Calculated properties

compound, symmetry, case, method, remark, result
additional W atom in F-doped silica glass (SiOF) with 7% F, -, "charge +2, Fermi level at mid-gap, mean over cells' lowest sites", r2SCAN, not checked against measurements; the glass is a bond-switching model, solution energy (against bulk W) 7.17 eV; solution energy (against a free W atom) -0.76 eV
MoP, No. 187, Nb replacing Mo (Nb_Mo), PBEsol on r²SCAN geometries, not checked against measurements, solution energy (against bulk Nb and bulk Mo) -0.56 eV
Ta, No. 229, "S interstitial (S_i), most stable site, S next to 6 Ta, S taken from H2S with release of H2", r²SCAN+rVV10 on rescaled r²SCAN geometries, not checked against measurements, solution energy (without zero-point energy) -0.39 eV; solution energy (with zero-point energy from r2SCAN) -0.45 eV
TiSi, No. 62, Sn replacing Ti (Sn_Ti), PBEsol on r²SCAN geometries, not checked against measurements, solution energy (against bulk Sn and bulk Ti) 4.61 eV
IrO2, No. 136, Be replacing O (Be_O), PBEsol on r²SCAN geometries, not checked against measurements, solution energy (against bulk Be and O2) 2.06 eV
MoN, No. 62, "Br interstitial (Br_i), most stable site, Br taken from Br2 gas", r²SCAN+rVV10 on rescaled r²SCAN geometries, "not checked against measurements; the defect's cell may have distorted, which slightly raises its energy; the small cell strains the interstitial, raising its energy", solution energy (without zero-point energy) 7.88 eV; solution energy (with zero-point energy from r2SCAN) 7.92 eV
NbC, No. 225, Ni replacing Nb (Ni_Nb), optB86b-vdW on r²SCAN geometries, not checked against measurements, solution energy (against bulk Ni and bulk Nb) 3.95 eV
Au, Fm-3m, "Cl trapped at a vacancy, Cl next to 12 Au, including the vacancy's formation, Cl taken from Cl2 gas", PBEsol on rescaled r²SCAN geometries, not checked against measurements, solution energy (without zero-point energy) 1.13 eV; solution energy (with zero-point energy from r2SCAN) 1.14 eV
an extra Mn atom in hydrogenated amorphous silicon carbonitride (SiCN:H) with 39% H, -, "charge +1, Fermi level at mid-gap, mean over cells' lowest sites", r²SCAN+rVV10 on r²SCAN geometries, not checked against measurements; the glass is a bond-switching model, solution energy (against bulk Mn) 2.02 eV; solution energy (against a free Mn atom) -1.43 eV
Al3Ni2, No. 164, "one Cl atom captured by the Ni monovacancy, Cl next to 4 Al, including the vacancy's formation, Cl taken from HCl with release of H2, removed Ni referred to the pure element", RPBE on rescaled r²SCAN geometries, not checked against measurements, solution energy (without zero-point energy) 3.60 eV; solution energy (with zero-point energy from r2SCAN) 3.59 eV
NbB2, No. 191, Mg replacing Nb (Mg_Nb), PBEsol on r²SCAN geometries, not checked against measurements, solution energy (against bulk Mg and bulk Nb) 1.15 eV
Pd2Si, P-62m, interstitial W, RPBE on r²SCAN geometries, "not checked against measurements; a lower, disordered structure isn't counted; it pushes an atom of Pd off its site", solution energy (against bulk W) 2.54 eV
HfC, No. 225, "Zn replacing Hf (Zn_Hf), rich limits set by the pure elements or spontaneous vacancies, ignoring other compounds", PBEsol on r²SCAN geometries, not checked against measurements, "solution energy (Hf-rich, Zn from bulk Zn) 5.88 eV; solution energy (C-rich, Zn from bulk Zn) 4.66 eV"
Ta5N6, P63/mcm, Cd on N's site, PBEsol on r²SCAN geometries, not checked against measurements, solution energy (against bulk Cd and N2) 5.58 eV
TaN, No. 189, "Fe replacing N (Fe_N), rich limits set by the pure elements or spontaneous vacancies, ignoring other compounds", RPBE on r²SCAN geometries, not checked against measurements; may not be converged with the cell's size, "solution energy (Ta-rich, Fe from bulk Fe) 3.71 eV; solution energy (N-rich, Fe from bulk Fe) 5.68 eV"
Ir-Al compound IrAl, "Pm-3m, no. 221", Bi at the Ir position, PBEsol on r²SCAN geometries, not checked against measurements; may not be converged with the cell's size, solution energy (against bulk Bi and bulk Ir) 6.11 eV
Ta4N5, "I4/m, no. 87", "Au incorporated on the N sublattice, most favorable crystallographically distinct site", RPBE on r²SCAN geometries, not checked against measurements, solution energy (against bulk Au and N2) 4.66 eV
HfN, No. 225, "P interstitial (P_i), most stable site, P takes a site of N and pushes that atom out, P next to 1 N, host N displaced off the lattice sites, P taken from P2 gas", r2SCAN, "not checked against measurements; the small cell strains the interstitial, raising its energy", solution energy (without zero-point energy) 5.24 eV; solution energy (with zero-point energy) 5.31 eV
NbSi2, No. 180, "Zn replacing Nb (Zn_Nb), rich limits set by the pure elements or spontaneous vacancies, ignoring other compounds", RPBE on r²SCAN geometries, not checked against measurements, "solution energy (Nb-rich, Zn from bulk Zn) 3.61 eV; solution energy (Si-rich, Zn from bulk Zn) 2.04 eV"
amorphous phase of Hf2Si2O5N2, -, "one H2 molecule, at one cell's lowest site, centred 2.18 Å from the nearest atom of the undisturbed glass, closest contact H to Hf 2.20 Å", PBE0-D3(BJ) on r²SCAN+rVV10 geometries, not checked against measurements; a learned potential made the glass, "solution energy (from the free gas, negative if bound) -0.15 eV"
Ti2N, No. 136, "one I atom captured by the Ti monovacancy, I next to 8 Ti and 2 N, host N displaced off the lattice sites, including the vacancy's formation, I taken from I2 gas, removed Ti referred to the pure element", RPBE on rescaled r²SCAN geometries, not checked against measurements, solution energy (without zero-point energy) 5.23 eV; solution energy (with zero-point energy from r2SCAN) 5.25 eV
VN, No. 187, Au interstitial (Au_i), RPBE on r²SCAN geometries, not checked against measurements; it pushes an atom of V off its site, solution energy (against bulk Au) 14.90 eV
Os, No. 194, substitutional La impurity (La_Os), r2SCAN, not checked against measurements; may not be converged with the cell's size, solution energy (against bulk La) 4.86 eV
Ti3SiC2, No. 194, Cr interstitial (Cr_i), optB86b-vdW on r²SCAN geometries, not checked against measurements, solution energy (against bulk Cr) 2.02 eV
Al3Ru2, No. 139, "one C atom captured by the Ru monovacancy, C next to 4 Ru and 1 Al, one Al atom moved from its own site to a site of Ru, including the vacancy's formation, C taken from diamond, removed Ru referred to the pure element", RPBE on rescaled r²SCAN geometries, not checked against measurements, solution energy (without zero-point energy) 3.55 eV
AuAl2, Fm-3m, "Si on Au's site, rich limits set by the pure elements or spontaneous vacancies, ignoring other compounds", optB86b-vdW on r²SCAN geometries, not checked against measurements, "solution energy (Au-rich, Si from bulk Si) 1.48 eV; solution energy (Al-rich, Si from bulk Si) 0.16 eV"
Ti2CN, I41/amd, "interstitial O, most stable site, O takes a site of N and pushes that atom out, O next to 6 Ti and 1 C, one N atom moved from its own site to a site of C, host C displaced off the lattice sites, O taken from H2O with release of H2", RPBE on rescaled r²SCAN geometries, "not checked against measurements; the lowest interstitial has a host atom off its site, which may take a high barrier to reach; in the undisturbed crystal it would dissolve less, bind to vacancies much more strongly and perhaps move faster", solution energy (without zero-point energy) 3.23 eV; solution energy (with zero-point energy from r2SCAN) 3.01 eV
AlRu, No. 221, Ir replacing Al (Ir_Al), RPBE on r²SCAN geometries, not checked against measurements, solution energy (against bulk Ir and bulk Al) 2.01 eV
W2C, No. 162, vanadium replacing W, r2SCAN, not checked against measurements, solution energy (against bulk V and bulk W) -1.17 eV
an extra Rh atom in amorphous GeO2, -, "charge 0, mean over cells' lowest sites", r2SCAN, not checked against measurements; a learned potential made the glass, solution energy (against bulk Rh) 2.11 eV; solution energy (against a free Rh atom) -3.29 eV
Mo3Si, Pm-3n, "He trapped at a vacancy of Mo, He next to 2 Mo and 4 Si, including the vacancy's formation, He taken from He gas, removed Mo referred to the pure element", r²SCAN+rVV10 on rescaled r²SCAN geometries, not checked against measurements, solution energy (without zero-point energy) 3.73 eV; solution energy (with zero-point energy from r2SCAN) 3.82 eV
TiC, Fm-3m, Cr on Ti's site, PBEsol on r²SCAN geometries, not checked against measurements, solution energy (against bulk Cr and bulk Ti) 2.08 eV